Formula, System, Method, Remark, Result
amorphous 1:3:2 indium-gallium-zinc oxide, "O atom (bonded to 2 Ga and 1 Zn; 3.08 Å from the defect) at an O vacancy holding one H (charge -1; as H on metal; the missing O was bonded to 3 Ga; nearest metals Ga at 1.6 Å, Ga at 1.8 Å, Ga at 2.1 Å, Ga at 3.4 Å and Ga at 3.6 Å)", r2SCAN, "not checked against measurements; a learned potential made the glass; metals trap two of the electrons, and in HSE06 such forms are almost never as stable as charge +1; without the cell's charged background, about 0.2 eV higher per unit of positive charge; with the core hole its sign may differ", initial-state O 1s binding energy relative to the average for oxygen in the defect-free film 0.27 eV; initial-state ΔBE(O 1s) vs. the same atom without the defect 0.00 eV
gas-phase reaction Ta(NEt)Et3 → Ta(NEt)HEt2 + C2H4, -, PBE0-D3(BJ)//ωB97M-V, not checked against measurements; the saddle lies below the separated products, Δ‡H at 298 K (one step) 121.6 kJ/mol